First-principles data

| Compound | Symmetry | Functional | Heat of formation [eV atom⁻¹] |
|---|---|---|---|
| InNiPtHf | #216 | PET-OMat-S (machine-learned potential) | -0.62 |